AlN in the flat-layer P6_3/mmc-type hexagonal structure (planarity imposed), with Li on 8.33% and Ti on 16.7% of cation sites, zero external stress, random alloy modelled by one Al36Ti8Li4N48 SQS | DFT (LDA) (remark: not checked against measurements) | a 3.323 Å | lattice constant c 4.092 Å